Simulation summary

formula	symmetry	system	theory	remark	result
molybdenum disilicide	P6222	C40-type, [0001] tensile loading, transverse and shear stresses relaxed	RPBE	treated as a metal, though r2SCAN gives it a small gap	true tensile stress at 1% strain 3.29 GPa; true tensile stress at 2.5% strain 7.77 GPa; true tensile stress at 5% strain 14.0 GPa; true tensile stress at 7.5% strain 19.0 GPa; true tensile stress at 10% strain 22.7 GPa; true tensile stress at 12.5% strain 25.6 GPa
the gas-phase ion-pair formation e⁻ + TeH(NEt2) → Te(NEt2)⁺ + H⁻ + e⁻	-	-	ωB97M-V//ωB97X-D3(BJ)	not checked against measurements; a ground state's spin is unsure; spin-contaminated	thermochemical reaction threshold ΔE(0 K) 9.06 eV
Ge(110) surface with each topmost Ge atom bonded to one H atom	-	etch step (*Ge)(*GeH)2GeH + N2O(g) → (*GeH)2GeH-O-*Ge + N2(g) (N2O inserting O into the Ge-Ge back bond), 1.36 nm² supercell	r²SCAN+rVV10	not checked against measurements	reactant adsorption energy (negative if bound) -0.14 eV; E_rxn (non-interacting products minus non-interacting reactants) -2.39 eV; ΔE_rxn from isolated reactants to adsorbed products (before desorption) -2.47 eV; E_des of the gaseous product 0.07 eV
bare Ir(111)	-	Ga atom (in C2H5Ga; bonded to C, and to 3 Ir of the surface) of reacted GaEt3 (split into C2H5Ga (on Ir) and 2 × C2H5 (on Ir)), coverage 0.98 per nm²	r²SCAN ΔSCF on r²SCAN+rVV10 geometries	not checked against measurements; other products may be lower	ΔBE Ga 2p3/2 + φ (ref. Ga bonded to 3 C in gaseous GaEt3, φ of the adsorbate-free surface) -1.14 eV; initial-state part of the Ga 2p3/2 shift (relative to Ga bonded to 3 C in gaseous GaEt3, after adding the adsorbate-free surface's work function) 1.88 eV; final-state (screening) part of the Ga 2p3/2 shift (relative to Ga bonded to 3 C in gaseous GaEt3, after adding the adsorbate-free surface's work function) -3.02 eV
amorphous Al2O3 with an areal fluorine density of 7.2 atoms/nm²	-	etch step *AlF + *O + HF(g) + H2O(g) → *AlF-F + *O-H + H2O(g) (HF splitting its H-F bond over AlF and O, with H2O as the proton's relay), site with one Al atom bonded in the initial state to F at 1.78 Å and to O at 1.80, 1.88, 1.88 and 1.88 Å, surface supercell of 1.11 nm²	r²SCAN+rVV10	one patch of a glass that a learned potential made; one site of one small amorphous model; the saddle covers only a later part of the step; the surface is metastable, as it has a lower form; charges from the smooth valence density	net atomic charge of the reacting Al in the TS from Bader analysis 2.52 e; net atomic charge of the reacting F in the TS from Bader analysis -0.85 e
rutile titania	-	Pd substituting for Ti (Pd_Ti), total spin moment of 1 μB in the +1 charge state and 0 μB in the 0 charge state	HISS	the same atoms are lower as another defect; depends on the cell's size; such barriers missed their lab check, and real ones can be far lower	classical electron capture barrier at charge +1 from the configuration coordinate diagram 1.64 eV
amorphous indium gallium oxide with an atomic In:Ga ratio of 3:1	-	O atom (neighbours Ga at 1.90 Å (which has 4 O), In at 2.08 Å (7 O), In at 2.16 Å (6 O), In at 2.39 Å (6 O)), melt-quench model no. 8, without defects, 1 eV smearing, energy calibration from the experimental ZnO peak position	r²SCAN with a full core hole	not checked against measurements; a learned potential made the glass	O K-edge XANES peak height (absolute cross section, peak 1 of 2) 1.28 Mb; σ_abs at O K-edge peak 2 of 2 0.87 Mb
hexagonal germania	-	Al–H complex (Al_Ge–H_i), charge +1, spin 1/2, about C1 symmetry, nucleus: Ge with 4 O at 1.73 to 1.75 Å, 4.02 Å from the atom with the most spin	HSE	HSE06, which gave the structure, may spread the hole too far; the isotropic part lacks core polarization	⁷³Ge A-tensor principal component with the smallest absolute value 3.52 MHz; intermediate-magnitude principal value of the ⁷³Ge hyperfine tensor 3.89 MHz; principal ⁷³Ge HFCC of greatest magnitude 4.02 MHz
gaseous MnCp(C2H4)(CO)2	-	name: dicarbonyl(cyclopentadienyl)(ethylene)manganese	ωB97M-V//ωB97X-D3(BJ)	-	manganese 3d content of the orbital vacated by vertical electron removal 82 %; carbon 2p content of the orbital vacated by vertical electron removal 8 %; oxygen 2p content of the orbital vacated by vertical electron removal 6 %; r.m.s. radius of the orbital that loses an electron on vertical ionisation 1.3 angstrom
strontium and silicon co-doped AlN, hexagonal BN-like polymorph with planarity enforced, 4.17% and 4.17% of cation sites respectively	-	σ = 0, single SQS configuration, Al44Sr2Si2N48	r²SCAN+rVV10	not checked against measurements	ΔE relative to wurtzite 285.5 meV per formula unit
amorphous indium zinc oxide with an atomic In:Zn ratio of 2:1	-	O atom (of a hydroxyl; neighbours Zn at 1.98 Å (which has 4 O), In at 2.23 Å (6 O), In at 2.27 Å (6 O); H at 0.969 Å; 0.97 Å from the defect) at an O vacancy holding two H (charge +2; as one H on metal and a hydroxyl; the missing O was bonded to 3 In and 1 Zn; nearest metals In at 2.1 Å, In at 2.1 Å, In at 2.6 Å, Zn at 2.9 Å and In at 3.2 Å)	HSE06 ΔSCF on r²SCAN geometries	a learned potential made the glass; without the cell's charged background, about 0.2 eV higher per unit of positive charge	O 1s chemical shift in binding energy, referenced to the average of all O sites in the defect-free film 2.05 eV
freestanding HfO2 membrane with (100) faces and 8 cation layers, derived from the tetragonal P42/nmc polymorph	-	indices for (a, b, c) = (3.6, 3.6, 5.2) Å, 4 H2O(ads) per 37 Å² on each side	r²SCAN+rVV10	not checked against measurements; it may have no barrier to the lower form; some molecules are loosely bound and turn easily; sensitive to the arrangement of H; only metastable; the k-mesh can miss a band edge	electron affinity Eea of the termination with the lower vacuum energy 2.22 eV
single-layer α-In2Se3-structured Al2Se2Te with atomic planes Se/Al/Se/Al/Te from the bottom up	-	reversed form, fourfold metal above, in the cell of the polar form with fourfold metal below	GGA-PBEsol	not checked against measurements	valence band edge referenced to the upper vacuum level -4.842 eV; energy of the conduction band bottom with the top-side vacuum level set to zero -2.976 eV
an intermediate of the gas-phase ligand exchange Sn(C2H5)Cl + Zn(C2H5)2 → Sn(C2H5)2 + Zn(C2H5)Cl	-	singlet, with both the old and the new bonds, off the path	r²SCAN-D4//ωB97X-D3(BJ)	not checked against measurements	ΔH(298 K) relative to separated reactants -67.3 kJ mol⁻¹
ordered Hf0.5Zr0.5O2	Cmmm	Rh substituting for Hf (Rh_Hf)	r²SCAN	-	Bader charge of the Rh atom in charge state -3 0.80 e; Bader charge of the Rh atom in charge state -5 -0.16 e
N diffusion in bulk Mo	-	-	r²SCAN	this method missed its lab check	relative energy of substitutional N, referenced to the most stable N state there 1.05 eV; relative energy of interstitial N, referenced to the most stable N state there 0.00 eV
one chlorine atom introduced into the amorphous Ti42C17N41 structure	-	mean of the supercells, without zero-point correction	RPBE on rescaled r²SCAN geometries	not checked against measurements; the glass itself settled at a saddle, which makes this unsure; an unconverged hop may be higher; leaves out a cell with no converged saddle; for H in metallic glasses such barriers are mostly above the measured ones; a learned potential made the glass	overall activation barrier per atom for permeation from Cl2 in the gas phase 3.21 eV
amorphous Ta2O5 surface at a coverage of 4.7 OH per nm²	-	reacted SiMe3(NMe2) (turned into C5H16NSi (with H from the slab, with no bond to the surface)), surface coverage 0.79 nm⁻²	r²SCAN on r²SCAN+rVV10 geometries	one small patch, and a learned potential made the glass; the surface is metastable, as it has a lower form; other products may be lower	ΔE_vac relative to the adsorbate-free surface -0.81 eV
one S atom on free-standing monolayer 1H-WS2 with one S vacancy in the upper face	-	where it lands from above	r²SCAN+rVV10	-	wavenumber of the guest's highest vibration in the harmonic approximation (sheet immobilised) 371 cm^-1; harmonic wavenumber ν̃ of the 2nd highest guest mode (rigid membrane) 333 cm^-1; 3rd highest harmonic wavenumber of the guest with the sheet frozen 332 cm^-1
one N2 molecule on free-standing pristine graphene	-	-	r²SCAN+rVV10	r2SCAN+rVV10 missed its lab check on the few such cases measured; bonds of the sheet break open; one such state, which may not be the lowest	energy relative to the free gas when chemisorbed 6.57 eV
MgO	Fm-3m	Zr on Mg's site, charge +1, spin 1/2, about D4h symmetry, nucleus: Zr with 6 O at 2.10 to 2.18 Å, part of the defect and with the most spin	HSE	hardly checked against measurements for such a metal; much of the isotropic part may be the PAW potential's error; the isotropic part is numerically unsure by about 3 MHz; the orbital term is left out, and may be large; the isotropic part lacks core polarization	isotropic component of the ⁹¹Zr hyperfine tensor 133 MHz
Ni	Fm-3m	free-standing 0.73 nm diameter [100] nanowire, 14 atoms per repeat	RPBE on rescaled PBEsol geometries	a lower magnetic state may have been missed	largest local magnetic moment on any atom 0.82 μ_B; lowest site magnetic moment (largest moment taken as positive) 0.68 μ_B; signed sum of atomic magnetic moments in the 14-atom cell 10.52 μ_B
Ia-3 In2O3 with 4.8×10²⁰ Sb atoms/cm³ occupying 1.56% of the In positions	-	ordered neutral dopants, site CN = 6 (O neighbors), undoped-host lattice (r2SCAN), w/o SOC	TASK on r²SCAN geometries	not checked against measurements	Fermi level referenced to the CBM in the charged, jellium-compensated undoped cell with as many conduction electrons 1.119 eV
h-BN	P63/mmc	C on B's site next to interstitial H, at the measured lattice, charge 0, atom: C with 1 H at 1.09 Å and 3 N at 1.48 Å, part of the defect	r²SCAN ΔSCF	such values missed their lab check	ΔEB(C 1s) relative to C_N (q = -1) 8.02 eV; initial-state component of the C 1s XPS chemical shift, referenced to carbon substituting for nitrogen in the -1 charge state 7.61 eV; core-hole screening contribution to the C 1s binding-energy shift with respect to substitutional C_N with charge -1 0.41 eV
Al(C2H5)3 adsorbed on Al-terminated θ-CuAl2(001) precovered with 1.1 iPr-amd per nm²	-	1.83 nm² cell, iPr-amd: N,N'-diisopropylacetamidinate	r²SCAN+rVV10//rev-vdW-DF2	the same calculation in rev-vdW-DF2 missed its lab check on clean surfaces; the surface itself rearranges; the layer rearranges into a higher form than its reference, and a lower one may exist; the clean surface's cell may differ in width	shift in adsorption energy vs. the clean surface (positive if weaker) 0.06 eV
amorphous gallium zinc oxide with an atomic Ga:Zn ratio of 1:2	-	Zn atom (bonded to 4 O; 3.95 Å from the defect) at an O vacancy (charge +2; the missing O was bonded to 1 Ga and 2 Zn; nearest metals Zn at 1.7 Å, Ga at 2.6 Å, Zn at 3.1 Å, Zn at 3.2 Å and Ga at 3.3 Å)	LAK on r²SCAN geometries	such values missed their lab check; a learned potential made the glass	C_Q(⁶⁷Zn) 48.8 MHz
ordered In0.25Al0.75As	P-43m	P substituting for In (P_In), ordered phase of the alloy	DD-RSH-CAM	-	transition level ε(2+/+) measured from the VBM 0.92 eV; transition level ε(2+/+) measured down from the CBM 1.33 eV; transition level ε(+/0) measured from the VBM 1.29 eV; transition level ε(+/0) measured down from the CBM 0.96 eV; transition level ε(0/−) measured from the VBM 1.91 eV; transition level ε(0/−) measured down from the CBM 0.35 eV
wurtzite GaN	P63mc	Fe on Ga's site next to interstitial Be, charge +2, spin 5/2, about Cs symmetry, nucleus: Ga with 4 N at 1.94 to 1.96 Å, 3.22 Å from the atom with the most spin, mean of 2 alike	HSE	the isotropic part lacks core polarization	⁶⁹Ga isotropic hyperfine coupling 5.02 MHz; axial hyperfine coupling constant b of ⁶⁹Ga (with A∥ = a + 2b) 1.04 MHz
reaction TaH(NH3)Cp2* → TaHCp2* + NH3* on N-terminated ε-TaN(10-11)	-	-	optB88-vdW//rev-vdW-DF2	this method puts whole depositions too far uphill; an adsorbate's ring lies on the surface, and has nearly left its metal	ΔE of reaction with adsorbates at infinite separation -1.53 eV
fluorine interstitial (F_i) in amorphous In-Zn oxide with In:Zn = 1:3	-	site where it relaxes to a fluoride ion in charge state -1, F coordinated to two Zn atoms at 2.03 and 2.05 Å, EF at the CBM, relative to ½F2	HISS	a learned potential made the glass; not checked against measurements; one site in one model	defect formation energy, q = -1 -3.54 eV
freestanding ZrO2 membrane with (-111) faces and 6 cation layers, derived from the monoclinic P21/c polymorph	-	2×1 cell, bare, 2 Y and 1 V_O per 89 Å² cell with Y substituted for Zr, dopants in the outermost cation layer	r²SCAN+rVV10	not checked against measurements; the k-mesh can miss a band edge	ionisation potential of the dopant-side surface 6.37 eV; ionization potential on the side away from the dopants 6.85 eV; EA (surface nearest the dopants) 2.48 eV; electron affinity of the far surface 2.96 eV; calculated band gap Eg (counting any surface states) 3.89 eV
wurtzite ZnO	P63mc	Ag on Zn's site, in its lowest form at each charge	HSE	a doubtful electronic state; it may have changed its form; not checked against measurements	defect level E(0/-1) − Ev, (001) biaxial strain of -2% 1.174 eV; ε(0/-1) − E_VBM for the lowest-energy orientation under [100] uniaxial stress at +1% strain 1.181 eV